Calculated properties

According to PBEsol, substitutional iodine on the selenium site (I$_{Se}$) (site 4 of 4) in 4M-YSeF (1 out of 16) has a substitution energy of 1.44 eV.
At the PBEsol level, substitutional mercury on the gallium site (Hg$_{Ga}$) in Mg$_5$GaSn [P4/mmm] (1 out of 8) shows a substitution energy of -0.36 eV.
At the r²SCAN+SOC level, substitutional gold on the rhodium site (Au$_{Rh}$) in Zr$_4$RhCu$_3$ [R-3m] (1 out of 4) shows a substitution energy of 0.77 eV.
According to optB88-vdW, substitutional zirconium on the yttrium site (Zr$_{Y}$) in LaY$_2$In$_9$ [P4/mmm] (1 out of 4) (remark: doubtful: it includes the strain energy of another functional's geometry) has a substitution energy of 1.02 eV.
According to r²SCAN, Cd substituting for Zn in ZnAl3 [C2/m] (1 in 9) has a substitution energy of 0.43 eV.
At the PET-OMat-S (machine-learned potential) level, substitutional rubidium on the cesium site (Rb$_{Cs}$) in elpasolite Cs$_2$NaCeCl$_6$ (1 out of 8) shows a substitution energy of 0.26 eV.
According to r²SCAN, substitutional scandium on the titanium site (Sc$_{Ti}$) (site 1 of 2) in hexagonal BaTiO$_3$ (1 out of 6) (remark: doubtful: the cell's symmetry or starting geometry may have kept it from a lower structure) has a substitution energy of 1.30 eV.
At the rVV10 level, substitutional titanium on the zirconium site (Ti$_{Zr}$) in Hf$_2$ZrS$_4$Se$_2$ [P1] (1 out of 4) shows a substitution energy of 0.89 eV.
At the HSE06 level, substitutional scandium on the yttrium site (Sc$_{Y}$) in Mg$_2$YAu [F-43m] (1 out of 8) (remark: doubtful: it includes the strain energy of another functional's geometry) shows a substitution energy of 0.19 eV.
According to r²SCAN+D3(BJ)-ATM, substitutional oxygen on the nitrogen site (O$_{N}$) (next to 3 W and 3 Y) in YWN$_2$ [Pnma] (1 out of 16) has a substitution energy of -1.78 eV.
At the LDA level, substitutional lead on the aluminum site (Pb$_{Al}$) (5-fold site) in Ba$_2$MgAl$_3$Ge$_4$ [C222] (1 out of 9) (remark: doubtful: it includes the strain energy of another functional's geometry) shows a substitution energy of 0.94 eV.
At the HSE06 level, Sb substituting for Pb (site 7 of 9) in Pb5Ge3O11 [P3] (1 in 15) (remark: doubtful: it includes the strain energy of another functional's geometry) shows a substitution energy of 1.96 eV.
According to r²SCAN+SOC, substitutional copper on the ruthenium site (Cu$_{Ru}$) in RuO$_2$ [Pa-3] (1 out of 8) has a substitution energy of 2.05 eV.
According to OFR2, Ge substituting for Pb (14-fold site) in Li8Pb3 [C2/m] (1 in 9) (remark: doubtful: it includes the strain energy of another functional's geometry) has a substitution energy of 0.10 eV.
According to PBEsol+D3, substitutional gold on the copper site (Au$_{Cu}$) in chalcopyrite CuInSe$_2$ (1 out of 8) has a substitution energy of 0.79 eV.
At the LDA level, Ag substituting for Zn in Ba3Au2Zn2P4 [P-3m1] (1 in 8) (remark: doubtful: it includes the strain energy of another functional's geometry) shows a substitution energy of 0.31 eV.
At the HSE06 level, substitutional palladium on the iridium site (Pd$_{Ir}$) in Y$_4$IrIn [F-43m] (1 out of 4) shows a substitution energy of 0.12 eV.
At the PBEsol level, substitutional antimony on the tin site (Sb$_{Sn}$) (next to 3 Ge and 1 Si) in SnGe$_4$Si [Pm] (1 out of 4) (remark: doubtful) shows a substitution energy of 0.49 eV.
At the BLYP level, substitutional rhodium on the silicon site (Rh$_{Si}$) in ilmenite-type ZnSiO$_3$ (1 out of 8) (remark: doubtful: it includes the strain energy of another functional's geometry) shows a substitution energy of 5.97 eV.
According to AM05, substitutional platinum on the gold site (Pt$_{Au}$) in Mg$_4$La$_2$PdAu [Amm2] (1 out of 4) (remark: doubtful: it includes the strain energy of another functional's geometry) has a substitution energy of -0.70 eV.
At the vdW-DF3-opt1 level, substitutional copper on the silicon site (Cu$_{Si}$) in Sc$_5$Si$_3$ [P6$_3$/mcm] (1 out of 12) (remark: doubtful: it includes the strain energy of another functional's geometry) shows a substitution energy of 2.01 eV.
According to rMS-RPBEl, Hg substituting for Al (next to 6 Ni) in ZrNiCuAl [P-3m1] (1 in 8) (remark: doubtful: it includes the strain energy of another functional's geometry) has a substitution energy of 1.53 eV.
At the PBEsol level, substitutional aluminum on the zinc site (Al$_{Zn}$) (6-fold site) in SrZn$_5$ [P6/mmm] (1 out of 30) shows a substitution energy of 0.04 eV.
According to PET-OMAD-S (machine-learned potential), In substituting for Sn in La3Y2Sn3 [P63/mcm] (1 in 12) has a substitution energy of 0.83 eV.